Within B3LYP-D4/C-PCM, the first intermediate in the aqueous cleavage of the Al-O bond of Al(OH)2(H2O)-OSi(OH)3 (a cluster model of a silicate of Al) by H2O2 (keeping its O-O bond) (3 further explicit waters, etchant at 1 mol/L, a path on which the metal first binds the new group; at this point: with the bond whole and a new group other than water on the metal) is found to have an Al(central)–O(leaving) bond length of 1.750 Å.
the first transition state in the aqueous cleavage of the Al-O bond of Al(OH)2(H2O)-OAl(OH)2(H2O) (a cluster model of Al2O3) by HO2⁻ (keeping its O-O bond) (3 further explicit waters, etchant at 1 mol/L, a path on which the metal first binds the new group; at this point: Al-O forms) was studied in B3LYP-D4/C-PCM, where its Al(central)–O(leaving) bond length equals 1.729 Å, its magnitude of the imaginary vibrational frequency equals 73 cm^-1, its forming Al–O bond distance equals 2.485 Å and its entering group–reaction centre–leaving group angle equals 87 deg.